Calculated properties

O dangling bond (backed by one Si) with added H near the interface of amorphous SiO2 on monolayer MoS2, 0.5 Å into the a-SiO₂ from interface 1 by HSE06+D3(BJ) (remark: one site in one model; a lower structure may be missing; this method missed its lab check) => binding energy of H relative to the free atom (positive = bound), Fermi energy at the conduction band edge of monolayer MoS₂ 3.75 eV
an N vacancy with added H near the interface of Al2O3 on GaN(0001), 6.2 Å into the GaN from interface 2, the N face, (000-1), of GaN against Al2O3 by HSE (remark: one site in one model; the passivant doesn't stay bonded at the defect; not checked against measurements) => E_bind of H (isolated-atom reference, positive = stable against loss of the atom), same charge +2 with and without the atom 3.31 eV, binding energy (BE) relative to gas-phase atomic H (EF − E_VBM = 0 in GaN, positive means bound) 2.88 eV, H binding energy relative to the gas-phase atom (positive when bound, EF midway between the VBM and CBM of GaN) 2.06 eV
N_O-H complex near the a-Al₂O₃/a-InGaZnO₄ interface, 0.6 Å into the a-InGaZnO₄ from interface 2 by HSE (remark: one site in one model; includes a wider rearrangement of the stack; an unsure charge correction; the passivant doesn't stay bonded at the defect; not checked against measurements) => E_bind of H (isolated-atom reference, positive = stable against loss of the atom), same charge +3 with and without the atom 3.78 eV, E_bind of H (isolated-atom reference, positive = stable against loss of the atom), same charge +2 with and without the atom 4.51 eV
an As vacancy with added H near the interface of pseudomorphic In0.5Ga0.5As on InP(001), 0.8 Å into the In0.5Ga0.5As from interface 1 by r²SCAN (remark: one site in one model; not checked against measurements) => E_bind of H (isolated-atom reference, positive = stable against loss of the atom), same charge +1 with and without the atom 2.04 eV, E_bind of H (isolated-atom reference, positive = stable against loss of the atom), same charge 0 with and without the atom 2.86 eV, E_bind of H (isolated-atom reference, positive = stable against loss of the atom), same charge -1 with and without the atom 2.62 eV, E_bind of H (isolated-atom reference, positive = stable against loss of the atom), same charge -2 with and without the atom 2.68 eV, binding energy (BE) relative to gas-phase atomic H (EF − E_VBM = 0 in In₀.₅Ga₀.₅As, positive means bound) 2.42 eV, H binding energy relative to the gas-phase atom (positive when bound, EF midway between the VBM and CBM of In₀.₅Ga₀.₅As) 2.51 eV
H-decorated O vacancy near the interface of amorphous HfO₂ on amorphous Al₂O₃, 5.0 Å into the a-Al₂O₃ from interface 1 by HSE (remark: one site in one model; not checked against measurements) => E_bind of H (isolated-atom reference, positive = stable against loss of the atom), same charge 0 with and without the atom 1.90 eV, hydrogen binding energy (positive when bound, relative to the free atom) for EF at the bottom of the conduction band of amorphous HfO₂ 3.00 eV
N_Si–H complex near the Si(001)/Si₂N₂O interface, depth in Si = 3.9 Å, relative to interface 1 by HISS (remark: one site in one model; includes a wider rearrangement of the stack; not checked against measurements) => E_bind of H (isolated-atom reference, positive = stable against loss of the atom), same charge 0 with and without the atom 4.01 eV, E_bind (isolated H atom reference, EF = E_CBM(Si), > 0 if bound) 3.70 eV
Si vacancy with added H near the interface of pseudomorphic Si0.5Ge0.5 on Si(001), depth in Si = 3.4 Å, relative to interface 1 by r²SCAN (remark: one site in one model; not checked against measurements) => E_bind of H (isolated-atom reference, positive = stable against loss of the atom), same charge +1 with and without the atom 3.09 eV, E_bind of H (isolated-atom reference, positive = stable against loss of the atom), same charge 0 with and without the atom 3.10 eV, E_bind of H (isolated-atom reference, positive = stable against loss of the atom), same charge -2 with and without the atom 2.70 eV, binding energy (BE) relative to gas-phase atomic H (EF − E_VBM = 0 in Si₀.₅Ge₀.₅, positive means bound) 3.10 eV, H binding energy relative to the gas-phase atom (positive when bound, EF midway between the VBM and CBM of Si₀.₅Ge₀.₅) 2.97 eV, energy released on binding a free H atom with the Fermi level at the bottom of the Si₀.₅Ge₀.₅ conduction band 2.76 eV
H-decorated O vacancy near the interface of amorphous SiO₂ on amorphous InGaZnO₄, 3.1 Å into the a-InGaZnO₄ from interface 2 by HSE (remark: one site in one model; a lower structure may be missing; the passivant doesn't stay bonded at the defect; its depth differs with its charge; not checked against measurements) => E_bind of H (isolated-atom reference, positive = stable against loss of the atom), same charge +2 with and without the atom 2.57 eV
C on Ga's site with added H near the interface of Si3N4 on the polar faces of GaN, in the GaN, 5.7 Å away from interface 1 with Si₃N₄, gallium face (0001) by r²SCAN (remark: one site in one model; not checked against measurements) => E_bind of H (isolated-atom reference, positive = stable against loss of the atom), same charge 0 with and without the atom 3.42 eV, energy released on binding a free H atom with the Fermi level at the bottom of the GaN conduction band 3.26 eV
H-decorated O vacancy near the interface of amorphous ZrO₂ on amorphous Al₂O₃, 1.9 Å into the a-Al₂O₃ from interface 1 by HISS (remark: one site in one model; a lower structure may be missing; the passivant doesn't stay bonded at the defect; includes a wider rearrangement of the stack; not checked against measurements) => detachment energy of hydrogen as a free atom when the Fermi level lies at the valence band edge of amorphous ZrO₂ 5.83 eV, energy required to remove the H atom to a free atom, with the Fermi level at midgap of amorphous ZrO₂ 2.90 eV
Sn_Ga-H complex near the a-HfO₂/a-InGa₃Zn₂O₈ interface, 1.2 Å into the a-InGa₃Zn₂O₈ from interface 1 by r²SCAN (remark: one site in one model; includes a wider rearrangement of the stack; its depth differs with its charge; not checked against measurements) => E_bind of H (isolated-atom reference, positive = stable against loss of the atom), same charge 0 with and without the atom 3.03 eV
complex of one oxygen vacancy and one added hydrogen atom near the boundary between an amorphous Al₂O₃ film and bixbyite-phase In₂O₃(001), 5.2 Å into the a-Al₂O₃ from interface 1 by HSE (remark: one site in one model; the defect moves or rebonds away from this site; a lower structure may be missing; the passivant doesn't stay bonded at the defect; includes a wider rearrangement of the stack; not checked against measurements) => energy released on capturing an isolated hydrogen atom from vacuum (EF − EV = 0 in bixbyite In₂O₃) 5.72 eV, binding energy relative to an isolated H atom with the Fermi level at midgap of bixbyite In₂O₃ (positive = bound) 4.41 eV, BE w.r.t. free H atom (positive = bound, EF at bixbyite In₂O₃ CB edge) 3.11 eV
dangling bond on nitrogen bridging two silicon atoms, with hydrogen introduced, near the interface of a Si₃N₄ film on (001)-oriented Si, 0.1 Å into the a-Si₃N₄ from interface 2 by r²SCAN (remark: one site in one model; a lower structure may be missing; not checked against measurements) => E_bind of H (isolated-atom reference, positive = stable against loss of the atom), same charge 0 with and without the atom 4.45 eV, energy gained on binding a free hydrogen atom when the Fermi level lies at the valence band maximum of silicon 4.45 eV, H binding energy with respect to the isolated atom, Fermi energy at the centre of the Si band gap (positive if binding is favourable) 4.07 eV, E_bind (isolated H atom reference, EF = E_CBM(Si), > 0 if bound) 3.69 eV
O DB (two Al backbonds) + H near the a-Al₂O₃/ML-WSe₂ interface, 1.3 Å into the a-Al₂O₃ from interface 1 by r2SCAN+rVV10 (remark: one site in one model; the defect moves or rebonds away from this site; a lower structure may be missing; not checked against measurements) => passivation energy relative to a free H atom (positive for binding), EF at the valence-band edge of monolayer WSe₂ 3.49 eV, energy to remove the bound H as a free atom, with EF at mid-gap in monolayer WSe₂ 2.79 eV, binding energy of H relative to the free atom (positive = bound), Fermi energy at the conduction band edge of monolayer WSe₂ 2.08 eV
O on N's site with added H near the interface of Al2O3 on Al0.25Ga0.75N(0001), in the Al₀.₂₅Ga₀.₇₅N, 3.6 Å away from interface 1 with Al₂O₃, gallium face (0001) by r²SCAN (remark: one site in one model; the passivant doesn't stay bonded at the defect; not checked against measurements) => E_bind of H (isolated-atom reference, positive = stable against loss of the atom), same charge +1 with and without the atom -0.44 eV
N_O-H complex near the a-HfO₂/a-In₃GaZn₂O₈ interface, 2.6 Å into the a-In₃GaZn₂O₈ from interface 1 by HISS (remark: one site in one model; includes a wider rearrangement of the stack; its depth differs with its charge; the passivant doesn't stay bonded at the defect; a nearby site is lower; a lower state of another sort isn't counted; not checked against measurements) => E_bind of H (isolated-atom reference, positive = stable against loss of the atom), same charge +5 with and without the atom 3.19 eV, detachment energy of hydrogen as a free atom when the Fermi level lies at the valence band edge of amorphous In₃GaZn₂O₈ 4.62 eV, energy required to remove the H atom to a free atom, with the Fermi level at midgap of amorphous In₃GaZn₂O₈ 3.19 eV
In on Si's site with added H near the interface of HfO2 on Si(001), 3.0 Å into the Si from interface 1, the upper (001) face of Si against HfO2 by HISS (remark: one site in one model; its depth differs with its charge; not checked against measurements) => E_bind of H (isolated-atom reference, positive = stable against loss of the atom), same charge +1 with and without the atom 3.73 eV, energy gained on binding a free hydrogen atom when the Fermi level lies at the valence band maximum of silicon 3.73 eV, H binding energy with respect to the isolated atom, Fermi energy at the centre of the Si band gap (positive if binding is favourable) 2.81 eV, E_bind (isolated H atom reference, EF = E_CBM(Si), > 0 if bound) 1.40 eV
complex of hydrogen with a Si dangling bond (back-bonded to 2 Si + 1 O) in the near-interface region of HfSiO₄ on Si(001), 0.6 Å from the bottom HfSiO₄/Si(001) interface (interface 2), on the Si side by r²SCAN (remark: one site in one model; a lower structure may be missing; the same calculation in HSE06 missed its lab check) => E_bind of H (isolated-atom reference, positive = stable against loss of the atom), same charge 0 with and without the atom 3.51 eV, energy gained on binding a free hydrogen atom when the Fermi level lies at the valence band maximum of silicon 3.42 eV, H binding energy with respect to the isolated atom, Fermi energy at the centre of the Si band gap (positive if binding is favourable) 3.51 eV, E_bind (isolated H atom reference, EF = E_CBM(Si), > 0 if bound) 3.51 eV